{"formula": "AgHg2InSe2S2", "sg": "Cm", "xc": "r²SCAN", "highest zone-centre vibration of the computed cell [cm⁻¹]": 286.8, "energy of mixing from AgHg2InS4 and AgHg2InSe4 in the Cm structure [meV/atom]": 10.38}
{"formula": "La8AgAuAl2", "sg": "I4/mmm", "xc": "GGA-PBEsol", "remark": "doubtful: the cells may differ in a second way, such as a distortion that only some of them made, so their differences needn't come from the stated change", "highest zone-centre vibration of the computed cell [cm⁻¹]": 224.6}